## ordered Cd0.75Zn0.25Se0.75Te0.25 (Cm, #8), (0 1 0) surface plane, 10.7 Å thick film
r2SCAN results
E_vac − E_CBM: 4.01 eV

## RbSnCl2I (P-1, #2), (1 1 0) surface plane, 4.6 Å thick film
r2SCAN results
E_vac − E_CBM: 2.21 eV

## Sr2ZnNBi (P21/m, #11), (0 1 0) surface plane, 4.2 Å thick film
PBEsol results
E_vac − E_CBM: 2.19 eV

## CaMg2PBi (P3m1, #156), (11-20) surface plane, 4.5 Å thick film
AM05 results
E_vac − E_CBM: 2.68 eV

## HfO2 (C2/m), (001) surface, 8.1 Å film
WC results
E_vac − E_CBM: 3.67 eV
experimental value: HfO2 (phase not stated): electron affinity 2.5 eV

## In4AlPAs4 (I-4m2), (100) surface, 6.3 Å film
HSE06 results
E_vac − E_CBM: 4.46 eV

## Cd2ZnSeTe2 (I-4m2, #119), (1 0 0) surface plane, 11.0 Å thick film
rVV10 results
E_vac − E_CBM: 4.30 eV

## ordered Ga0.25Al0.75P0.5Sb0.5 (Cm, #8), (0 1 0) surface plane, 6.2 Å thick film
HSE06 results
E_vac − E_CBM: 4.82 eV

## Cs2TlVF6, (110) film, about 13 Å thick, with Br for the outermost F
r2SCAN results
E_vac − E_CBM: 4.56 eV

## SrGaN (P4/nmm, #129), (1 0 0) surface plane, 3.8 Å thick film
HSEsol results
remark: doubtful: this k-mesh is coarse for a metal
E_vac − E_CBM: 1.45 eV

## ordered CuIn0.5Al0.5S2 (I-42m, #121), (1 0 0) surface plane, 8.1 Å thick film
HSE06 results
E_vac − E_CBM: 3.89 eV

## LiBaInCl6 (P312, #149), (11-20) surface plane, 6.6 Å thick film
HISS results
E_vac − E_CBM: 3.50 eV

## Ga2AlAsSe3 (Cm, #8), (0 1 0) surface plane, 7.7 Å thick film
LDA results
remark: doubtful: the cells may differ in a second way, such as a distortion that only some of them made, so their differences needn't come from the stated change
E_vac − E_CBM: 4.32 eV

## Cs2RbScF6, (110)-oriented film, ~13 Å thick, indexed on the ordered crystal's axes
r2SCAN results
E_vac − E_CBM: 0.99 eV

## MgPb2SSe2 (P3m1, #156), (11-20) surface plane, 8.2 Å thick film
sX-LDA results
E_vac − E_CBM: 3.47 eV

## AuSbS2 (P-1), (100) surface, 10.7 Å film
LDA results
E_vac − E_CBM: 4.59 eV

## KHgS (C2/m, #12), (0 0 1) surface plane, 7.1 Å thick film
optB88-vdW results
E_vac − E_CBM: 2.24 eV

## geikielite (MgTiO3) (R-3, #148), (10-11) surface plane, 4.2 Å thick film
r2SCAN+D3(BJ) results
E_vac − E_CBM: 1.73 eV

## Cs2MoO2S2 (C2/c), (001) surface, 4.4 Å film
SG4 results
E_vac − E_CBM: 2.38 eV

## CaBe2N2 (I4/mcm), (100) surface, 11.1 Å film
r2SCAN+D4 results
E_vac − E_CBM: 2.75 eV

## AgGaTe2 (R3m, #160), (11-20) surface plane, 4.4 Å thick film
r2SCAN results
E_vac − E_CBM: 3.64 eV

## LiAuH2 (R-3m, #166), (10-10) surface plane, 9.1 Å thick film
mBEEF results
E_vac − E_CBM: 4.04 eV

## HgAlSCl (P3m1, #156), (11-20) surface plane, 9.1 Å thick film
HISS+SOC results
E_vac − E_CBM: 3.21 eV

## Ba2PdSe (R-3m, #166), (11-20) surface plane, 9.1 Å thick film
r2SCAN results
E_vac − E_CBM: 2.26 eV